Computed values

[HISS] NiNbTi2 (P4/mmm) (remark: doubtful: it relaxed to a cell whose proportions differ from the given one's by over 8%): volume per atom = 15 A^3/atom
[HSE06] Zn7SeS5Te (Cm): volume per atom = 22 A^3/atom